InGaZnO4 (amorphous), O atom (bonded to 1 In and 2 Ga at 1.85 to 2.20 Å), quenched structure 1, no defects by LAK on r2SCAN geometries (remark: such values missed their lab check; a learned potential made the glass) => quadrupole coupling C_Q of ¹⁷O 4.37 MHz